First-principles data

RPBE predicts that a (11-2)-oriented surface of Ba2 In2 Pd3 Pt1 Tl2 (Pm) (remark: on the second side of (11−2), C next to Pt, O to Ba and In) has a RPBE energy barrier for dissociative chemisorption of CO2(g) of 0.71 eV, a DFT-RPBE CO2 dissociation barrier relative to the adsorbed molecule of 1.10 eV and a DFT-RPBE transition state energy for dissociative chemisorption of CO2 of 0.71 eV.
RPBE gives a (115)-oriented surface of Cu1 Ni15 Sb4 (P4/mmm) (remark: on (115), nearest to Ni) a RPBE energy barrier for dissociative chemisorption of CO2(g) of 1 eV, an E_ads(dissociated CO2, adjacent fragments, RPBE) of 0.08 eV and a DFT-RPBE transition state energy for dissociative chemisorption of CO2 of 1.00 eV.